Relaxed structures from a DFT study of P on Ga's site at the Ga core of the 90° Shockley partial in GaAs (F-43m)

They can include metastable forms and reference structures, such as a clean host or a free molecule. Learned potentials proposed many of the starting structures, and made any amorphous part.

The defect in the dipole's cell (As288Ga287P), relaxed in r2SCAN:
576
Lattice="19.6274 -19.6999 0.0151 21.968 19.6999 -0.0305 0 0 16.0337" pbc="T T T"
As 20.429 -16.828 0.016
Ga 22.709 -15.994 0.017
As 15.671 -13.539 0.024
As 22.614 -13.542 0.008
Ga 17.986 -12.714 0.022
As 10.982 -10.264 0.029
As 17.962 -10.252 0.016
Ga 13.311 -9.423 0.01
Ga 20.279 -9.435 0.011
As 20.318 -6.977 0.01
Ga 22.635 -6.153 0.001
Ga 29.466 -6.248 0.006
Ga 8.611 -6.121 0.023
Ga 15.704 -6.142 0.01
As 15.834 -3.684 0.008
As 22.756 -3.695 -0.002
As 36.187 -3.734 0.026
As 8.532 -3.644 0.021
Ga 3.817 -2.874 0.018
Ga 18.195 -2.867 0.006
As 3.507 -0.413 0.04
As 18.533 -0.423 0.005
As 38.162 -0.429 -0.001
Ga 1.139 0.417 0.004
Ga 7.891 0.524 0.019
As 35.429 2.808 0.02
As 21.147 2.87 -0.004
As 7.619 2.954 -0.004
As 14.36 2.995 0.006
Ga 16.651 3.749 0.007
Ga 23.485 3.701 -0.01
Ga 37.729 3.695 0.008
Ga 9.879 3.79 0.016
As 30.605 6.092 0.022
As 16.716 6.185 0.008
As 23.592 6.158 -0.005
Ga 32.944 6.937 0.014
Ga 12.157 7.008 -0.008
Ga 19.012 6.999 -0.002
Ga 25.926 6.967 -0.003
As 12.138 9.428 -0.013
As 19.025 9.446 0.001
As 25.956 9.434 -0.003
Ga 14.436 10.232 0.022
Ga 21.325 10.268 -0.006
Ga 28.283 10.254 0.009
As 21.283 12.722 -0.007
As 28.26 12.729 -0.003
Ga 16.667 13.525 0.004
Ga 23.586 13.541 -0.01
As 23.482 15.998 -0.018
Ga 18.822 16.817 -0.004
Ga 31.743 -3.003 0.105
Ga 35.799 0.33 0.077
Ga 30.6 3.599 0.061
As 14.395 12.664 0.053
Ga 13.846 0.612 0.22
As 32.206 -0.686 0.422
Ga 11.647 0.589 1.422
As 12.257 -3.569 1.884
As 28.742 -0.486 1.94
Ga 24.327 0.415 1.933
As 16.975 -16.824 2.029
Ga 19.269 -15.99 2.024
As 19.165 -13.535 2.019
As 26.045 -13.486 1.993
Ga 14.463 -12.753 2.032
Ga 21.464 -12.714 2.014
As 14.464 -10.264 2.022
As 21.432 -10.26 2.011
As 28.313 -10.252 1.986
Ga 30.623 -9.486 2.003
Ga 9.819 -9.402 2.034
Ga 16.795 -9.435 2.024
Ga 23.731 -9.433 2.007
As 30.612 -7.068 1.996
As 16.837 -6.965 2.029
As 23.758 -6.985 2.005
As 9.832 -6.902 2.023
Ga 19.174 -6.152 2.018
Ga 26.064 -6.18 1.995
Ga 12.179 -6.06 1.959
As 5.035 -3.67 2.028
As 19.302 -3.692 2.023
As 26.15 -3.729 1.993
Ga 21.642 -2.859 2.003
Ga 28.455 -2.938 1.985
Ga 14.7 -2.798 1.992
Ga 35.091 -2.83 2.038
As 15.191 -0.384 2.043
As 21.963 -0.412 1.99
Ga 4.667 0.432 2.047
Ga 17.49 0.415 2.03
Ga 39.3 0.418 1.982
As 4.23 2.874 2.003
As 10.985 2.924 1.961
As 17.723 2.87 2.009
As 24.642 2.864 1.984
Ga 34.178 3.531 2.039
Ga 20.029 3.704 2.003
Ga 27.023 3.651 1.986
Ga 6.463 3.785 1.993
Ga 13.229 3.831 1.986
As 27.095 6.127 1.995
As 34.105 6.051 2.012
As 13.282 6.245 2.01
As 20.134 6.159 2.001
Ga 29.446 6.927 2.033
Ga 8.707 7.024 1.957
Ga 15.588 7.001 2.01
Ga 22.446 6.987 1.999
As 15.586 9.433 2.018
As 22.478 9.445 1.999
As 29.466 9.422 2.013
Ga 17.875 10.263 2.004
Ga 24.793 10.268 1.999
As 17.829 12.707 2.002
As 24.767 12.731 1.997
Ga 20.116 13.534 1.997
Ga 27.083 13.564 2.003
As 20.007 15.981 1.987
Ga 22.284 16.815 1.982
As 22.001 19.275 1.966
Ga 32.887 -6.225 2.085
As 32.855 -3.803 2.129
Ga 7.351 -2.793 2.058
As 34.635 -0.444 2.061
As 7.065 -0.328 2.146
As 31.726 2.728 2.091
Ga 31.052 0.323 2.268
As 11.785 -0.388 3.704
Ga 11.181 -2.772 3.939
Ga 27.639 0.384 3.905
Ga 35.954 0.381 3.892
As 20.431 -16.824 4.027
Ga 22.712 -15.989 4.024
As 15.685 -13.53 4.031
As 22.615 -13.54 4.016
Ga 17.998 -12.71 4.024
Ga 24.899 -12.704 4.011
As 10.981 -10.269 4.032
As 17.97 -10.252 4.023
As 24.864 -10.265 4.008
Ga 27.16 -9.467 3.994
Ga 13.3 -9.391 4.017
Ga 20.286 -9.435 4.017
As 20.322 -6.98 4.018
As 27.161 -7.04 3.998
As 13.321 -6.897 4.001
Ga 29.47 -6.315 3.995
Ga 22.636 -6.153 4.01
Ga 15.677 -6.11 4.03
Ga 8.668 -6.015 4.029
As 29.471 -3.908 3.973
As 22.751 -3.701 4.007
As 36.239 -3.738 4.009
As 15.776 -3.641 4.042
As 8.696 -3.5 4.029
Ga 3.783 -2.881 4.017
Ga 25.07 -2.884 3.996
Ga 18.159 -2.848 4.024
As 3.457 -0.423 3.99
As 25.333 -0.432 3.98
As 38.284 -0.428 4.02
Ga 1.135 0.422 3.993
Ga 20.858 0.422 4.02
As 28.157 2.811 4.011
As 35.458 2.83 4.034
As 14.298 2.875 3.971
As 21.155 2.872 4.004
As 7.578 3.011 3.992
Ga 16.595 3.695 4.006
Ga 23.494 3.697 3.991
Ga 37.752 3.708 4.003
Ga 9.853 3.838 3.957
As 16.69 6.147 4.011
As 23.6 6.16 3.997
As 9.854 6.257 3.953
Ga 32.944 6.93 4.011
Ga 12.149 7.036 4.008
Ga 18.991 6.973 4.004
Ga 25.934 6.978 3.994
As 19.014 9.424 4.003
As 12.139 9.457 4.006
As 25.972 9.451 3.998
Ga 14.446 10.23 4.024
Ga 21.314 10.254 4.003
Ga 28.303 10.288 4.007
As 14.423 12.656 4.044
As 21.273 12.708 4.001
As 28.306 12.777 4
Ga 16.692 13.523 4.012
Ga 23.573 13.529 3.998
As 23.459 15.984 3.991
Ga 18.873 16.817 4.002
Ga 31.699 -3.034 4.15
As 18.504 -0.405 4.078
Ga 14.086 0.403 4.059
Ga 30.596 3.568 4.088
As 30.605 6.071 4.056
Ga 8.085 0.625 4.249
As 31.223 -0.633 4.632
Ga 10.309 0.621 5.329
As 28.908 -0.61 5.735
As 34.892 -0.452 5.923
As 10.949 2.936 5.917
As 16.973 -16.821 6.044
Ga 19.269 -15.988 6.036
As 19.164 -13.533 6.031
As 26.044 -13.49 6.023
Ga 14.504 -12.697 6.032
Ga 21.465 -12.713 6.023
As 21.433 -10.26 6.022
As 14.478 -10.221 6.025
As 28.314 -10.242 6.001
Ga 30.619 -9.463 6.023
Ga 9.816 -9.406 6.031
Ga 16.809 -9.42 6.025
Ga 23.733 -9.435 6.014
As 16.846 -6.959 6.022
As 23.759 -6.989 6.014
As 30.614 -7.039 6.021
As 9.826 -6.91 6.029
Ga 26.069 -6.199 6.008
Ga 12.169 -6.057 6.025
Ga 19.18 -6.149 6.02
As 26.145 -3.754 6.002
As 4.997 -3.71 6.013
As 19.305 -3.694 6.018
As 12.224 -3.567 6.031
Ga 28.448 -3.003 5.956
Ga 21.642 -2.864 6.011
Ga 35.106 -2.914 6.006
Ga 7.295 -2.822 6.002
As 6.741 -0.406 6.019
As 21.958 -0.417 6.019
Ga 4.464 0.423 6.029
Ga 24.28 0.432 5.992
Ga 39.358 0.431 6.006
As 4.226 2.883 6.013
As 17.699 2.867 6.016
As 24.622 2.876 6.002
Ga 13.242 3.729 5.976
Ga 20.021 3.692 6.006
Ga 26.988 3.687 5.985
Ga 34.262 3.683 6.032
Ga 6.479 3.775 6.006
As 13.267 6.171 5.993
As 20.126 6.151 6.008
As 27.081 6.151 6.005
As 34.157 6.151 6.02
Ga 8.704 7.031 5.966
Ga 15.566 6.976 6.013
Ga 22.442 6.974 6.002
Ga 29.431 6.952 6.03
As 15.578 9.414 6.024
As 22.47 9.431 6.006
As 29.459 9.436 6.015
Ga 17.874 10.238 6.008
Ga 24.787 10.248 6.003
As 17.839 12.68 6.004
As 24.75 12.708 6.001
Ga 20.122 13.525 6.011
Ga 27.064 13.533 5.996
As 20.02 15.975 6.008
Ga 22.297 16.816 6.004
As 22.052 19.281 6
Ga 32.912 -6.261 6.064
As 32.884 -3.833 6.109
Ga 14.637 -2.785 6.068
Ga 17.328 0.425 6.082
As 31.933 2.803 6.11
As 14.93 -0.336 6.215
Ga 32.629 0.413 6.335
As 10.183 -0.375 7.64
Ga 27.882 0.403 7.842
Ga 10.81 -2.765 7.931
As 25.483 -0.424 7.923
Ga 35.941 0.374 7.929
Ga 9.863 3.812 7.905
As 20.433 -16.823 8.044
Ga 22.711 -15.983 8.024
As 15.677 -13.53 8.04
As 22.623 -13.53 8.028
Ga 17.994 -12.709 8.036
Ga 24.903 -12.672 8.016
As 10.979 -10.252 8.043
As 17.966 -10.248 8.032
As 24.882 -10.233 8.02
Ga 13.304 -9.401 8.035
Ga 20.283 -9.431 8.026
Ga 27.189 -9.442 8.015
As 20.321 -6.974 8.025
As 27.209 -6.996 8.015
As 13.339 -6.914 8.024
Ga 29.513 -6.193 8.02
Ga 8.593 -6.134 8.029
Ga 15.695 -6.137 8.031
Ga 22.639 -6.15 8.017
As 36.233 -3.784 8.006
As 8.506 -3.672 8.016
As 15.818 -3.68 8.028
As 22.761 -3.693 8.012
As 29.57 -3.742 8.001
Ga 3.804 -2.892 8.031
Ga 18.181 -2.865 8.027
Ga 25.084 -2.865 7.994
As 18.511 -0.42 8.038
As 38.255 -0.433 8.001
Ga 7.896 0.433 7.967
Ga 20.84 0.424 8.01
As 28.192 2.845 7.962
As 35.451 2.82 8.035
As 7.631 2.896 7.979
As 21.14 2.872 8.016
As 14.354 2.995 8.019
Ga 23.479 3.702 8.006
Ga 37.755 3.707 8.023
Ga 16.647 3.75 8.02
As 30.607 6.094 8.029
As 9.845 6.23 7.961
As 16.71 6.186 8.019
As 23.585 6.158 8.012
Ga 12.149 6.998 7.989
Ga 19.008 6.995 8.014
Ga 25.92 6.964 8.012
Ga 32.941 6.952 8.019
As 12.14 9.421 7.997
As 19.021 9.441 8.018
As 25.949 9.427 8.013
Ga 14.439 10.22 8.029
Ga 28.275 10.245 8.02
Ga 21.322 10.257 8.013
As 21.28 12.709 8.016
As 28.246 12.713 8.008
Ga 16.694 13.48 8.006
Ga 23.581 13.527 8.01
As 23.472 15.982 8.01
Ga 18.856 16.801 8.01
As 3.441 -0.437 8.059
Ga 1.123 0.421 8.062
Ga 30.608 3.599 8.06
As 14.409 12.651 8.059
Ga 31.888 -3.013 8.171
Ga 13.911 0.61 8.313
As 32.453 -0.624 8.642
Ga 11.617 0.679 9.289
As 34.703 -0.609 9.795
As 12.21 -3.484 9.928
As 28.761 -0.471 9.911
Ga 24.329 0.42 9.942
As 10.993 2.979 9.879
Ga 6.479 3.762 9.942
Ga 19.276 -15.984 10.045
As 19.164 -13.532 10.038
As 26.049 -13.505 10.01
Ga 14.464 -12.748 10.043
Ga 21.464 -12.709 10.028
As 14.462 -10.259 10.037
As 21.435 -10.256 10.027
As 28.315 -10.282 10.018
Ga 30.618 -9.504 10.012
Ga 9.819 -9.397 10.049
Ga 16.795 -9.435 10.038
Ga 23.736 -9.427 10.023
As 30.606 -7.083 10.011
As 16.837 -6.966 10.042
As 23.767 -6.979 10.019
As 9.829 -6.896 10.034
Ga 19.174 -6.154 10.031
Ga 26.075 -6.173 10.011
Ga 12.163 -6.006 9.998
As 5.007 -3.707 10.046
As 19.303 -3.695 10.033
As 26.165 -3.719 9.999
Ga 35.107 -3.025 10.025
Ga 21.642 -2.859 10.013
Ga 28.473 -2.927 9.998
Ga 14.677 -2.811 10.015
As 6.921 -0.431 10.02
As 21.97 -0.412 9.999
Ga 4.548 0.428 10.039
Ga 39.271 0.424 10.03
As 4.232 2.878 10.016
As 17.711 2.875 10.031
As 24.642 2.867 9.997
Ga 34.152 3.558 10.028
Ga 20.023 3.703 10.025
Ga 27.024 3.653 10
Ga 13.246 3.85 10.001
As 27.095 6.128 10.009
As 34.099 6.068 10.017
As 20.127 6.157 10.021
As 13.282 6.257 10.016
Ga 29.444 6.934 10.04
Ga 8.718 6.984 9.985
Ga 15.591 7.001 10.025
Ga 22.442 6.98 10.019
As 15.587 9.429 10.033
As 22.471 9.436 10.021
As 29.466 9.426 10.024
Ga 17.876 10.255 10.026
Ga 24.787 10.252 10.018
As 17.828 12.699 10.029
As 24.753 12.712 10.018
Ga 20.115 13.526 10.021
Ga 27.069 13.531 10.018
As 20.002 15.977 10.02
Ga 22.28 16.812 10.011
As 21.969 19.271 10.018
As 16.98 -16.82 10.051
Ga 32.895 -6.304 10.106
Ga 7.331 -2.889 10.062
As 15.179 -0.403 10.115
Ga 17.485 0.422 10.073
As 31.705 2.759 10.115
As 32.858 -3.883 10.197
Ga 31.032 0.365 10.347
As 11.53 -0.229 11.84
Ga 27.663 0.376 11.914
Ga 9.906 3.704 11.922
As 20.435 -16.826 12.048
Ga 22.714 -15.984 12.037
As 15.668 -13.546 12.044
As 22.61 -13.539 12.034
Ga 17.986 -12.721 12.04
Ga 24.895 -12.711 12.019
As 10.981 -10.265 12.047
As 17.964 -10.261 12.037
As 24.862 -10.272 12.023
Ga 27.161 -9.482 12.015
Ga 13.299 -9.388 12.031
Ga 20.281 -9.441 12.031
As 27.156 -7.052 12.015
As 20.321 -6.985 12.029
As 13.322 -6.889 12.013
Ga 29.465 -6.33 12.013
Ga 22.634 -6.154 12.021
Ga 15.683 -6.115 12.046
Ga 8.667 -6.043 12.045
As 29.454 -3.921 11.988
As 22.752 -3.701 12.013
As 8.689 -3.526 12.041
Ga 3.781 -2.897 12.04
Ga 18.168 -2.853 12.036
Ga 25.069 -2.879 11.999
Ga 11.137 -2.697 12.011
As 3.439 -0.436 12.029
As 25.347 -0.428 11.981
As 38.071 -0.433 11.969
Ga 1.106 0.418 12.038
Ga 20.88 0.422 12.034
Ga 35.671 0.393 11.988
Ga 7.558 0.638 12.046
As 28.154 2.812 12.026
As 35.408 2.848 12.025
As 14.271 2.876 12
As 21.158 2.872 12.02
As 7.584 3.018 12.005
Ga 16.583 3.69 12.032
Ga 23.498 3.696 12.009
Ga 37.74 3.69 12.014
As 16.685 6.144 12.03
As 9.863 6.154 11.989
As 23.601 6.157 12.015
Ga 32.941 6.934 12.029
Ga 12.141 7.016 12.017
Ga 18.988 6.971 12.026
Ga 25.936 6.972 12.013
As 12.124 9.436 12.02
As 19.009 9.424 12.029
As 25.972 9.444 12.017
Ga 14.44 10.195 12.045
Ga 21.311 10.251 12.025
Ga 28.303 10.278 12.025
As 21.268 12.706 12.027
As 28.302 12.766 12.017
Ga 16.677 13.502 12.041
Ga 23.57 13.523 12.02
As 23.454 15.98 12.017
Ga 18.833 16.816 12.017
As 36.21 -3.751 12.071
As 15.784 -3.649 12.051
As 18.532 -0.411 12.091
Ga 13.988 0.399 12.08
Ga 30.574 3.606 12.113
As 30.595 6.096 12.069
As 14.416 12.617 12.077
Ga 31.676 -3.049 12.188
As 31.149 -0.647 12.607
As 28.873 -0.641 13.767
Ga 19.255 -16 14.049
As 19.15 -13.543 14.047
As 26.043 -13.489 14.034
Ga 14.498 -12.708 14.049
Ga 21.452 -12.722 14.041
As 21.422 -10.268 14.038
As 28.313 -10.277 14.016
As 14.479 -10.234 14.032
Ga 30.611 -9.481 14.04
Ga 16.809 -9.427 14.041
Ga 23.722 -9.444 14.026
As 30.594 -7.063 14.041
As 16.851 -6.966 14.036
As 23.745 -6.998 14.026
Ga 19.184 -6.154 14.034
Ga 26.052 -6.208 14.019
Ga 12.176 -6.064 14.04
As 26.111 -3.763 14.01
As 5.008 -3.706 14.036
As 19.314 -3.699 14.029
As 12.251 -3.564 14.032
Ga 28.413 -3.038 13.976
Ga 7.327 -2.881 14.016
Ga 21.652 -2.865 14.023
As 21.981 -0.419 14.031
As 34.717 -0.449 14.035
Ga 4.508 0.43 14.026
Ga 24.306 0.426 14.008
Ga 39.208 0.411 14.004
As 4.232 2.882 14.025
As 10.969 2.942 13.999
As 17.701 2.864 14.033
As 24.627 2.873 14.02
Ga 20.023 3.692 14.022
Ga 26.992 3.681 14.01
Ga 13.277 3.781 14.02
As 27.085 6.147 14.024
As 34.15 6.144 14.035
As 13.271 6.207 14.016
As 20.129 6.15 14.027
Ga 8.716 6.99 13.985
Ga 15.581 6.983 14.037
Ga 22.445 6.974 14.02
As 22.475 9.433 14.024
As 29.461 9.439 14.037
Ga 24.792 10.249 14.022
Ga 17.87 10.251 14.033
As 17.825 12.696 14.042
As 24.757 12.712 14.02
Ga 20.108 13.539 14.027
Ga 27.073 13.531 14.017
As 19.996 15.993 14.026
Ga 22.278 16.824 14.019
As 21.959 19.282 14.003
As 16.949 -16.827 14.055
Ga 9.82 -9.41 14.055
As 9.832 -6.909 14.051
Ga 32.89 -6.282 14.085
As 32.836 -3.866 14.138
Ga 35.036 -2.901 14.061
Ga 14.674 -2.777 14.078
As 6.858 -0.425 14.064
Ga 17.348 0.417 14.081
P 11.516 0.66 14.103
As 31.889 2.837 14.115
Ga 34.226 3.672 14.067
Ga 6.474 3.786 14.051
Ga 29.43 6.956 14.058
As 15.579 9.417 14.053
As 14.959 -0.334 14.203
Ga 32.391 0.427 14.366
As 10.171 -0.369 15.737
Ga 10.871 -2.814 15.947
Ga 27.897 0.389 15.888
Ga 24.889 -12.682 16.036
As 24.863 -10.249 16.031
Ga 27.167 -9.462 16.018
As 27.169 -7.029 16.025
As 13.354 -6.944 16.022
As 29.48 -3.826 16.014
Ga 25.08 -2.869 16.019
As 25.491 -0.43 15.953
Ga 20.858 0.421 16.02
As 28.191 2.837 15.988
As 9.861 6.212 15.988
